Computed values

Task: estimate the DFT (r2SCAN) result for the neutral Sn_{Zr} defect (8-fold site) in Sn3Zr5C (P63/mcm) (36-atom cell, from the pure elements).
Answer: formation enthalpy 1.75 eV

Q: What does DFT (PBEsol) give for the neutral C_{N} defect (site 3 of 4) in Zr5Hf2C3N4 (Cm) (42-atom cell, from the pure elements)?
A: The formation enthalpy is 1.73 eV.

Task: estimate the DFT (PBEsol) result for the neutral Fe_{Si} defect in Sc2FeSiSn (C2/m) (30-atom cell, from the pure elements).
Answer: formation enthalpy 2.32 eV

Task: estimate the DFT (PBEsol) result for the neutral V_{P} defect (4-fold site) in Zn2Ag2Sr3P4 (P-3m1) (33-atom cell, from the pure elements).
Answer: formation enthalpy 2.84 eV

Q: What does DFT (PBEsol) give for the neutral Cd_{Zn} defect (site 2 of 2) in Zn2CdBeS4 (R3m) (32-atom cell, from the pure elements)?
A: The formation enthalpy is 0.63 eV.

Task: estimate the SevenNet-l3i5 (machine-learned potential) result for the neutral V_{Ga} defect in GaNiFeNb (F-43m) (32-atom cell, from the pure elements).
Answer: formation enthalpy 2.81 eV

Task: estimate the MACE-MPA-0 (machine-learned potential) result for the neutral V_{S} defect (site 4 of 4) in MoNb2TaS8 (P-6m2) (48-atom cell, from the pure elements) (remark: doubtful: it includes the strain energy of another functional's geometry).
Answer: formation enthalpy 2.47 eV

Q: What does MACE-MPA-0 (machine-learned potential) give for a neutral Cr vacancy in CrCoB (Fmmm) (36-atom cell, from the pure elements)?
A: The formation enthalpy is 1.81 eV.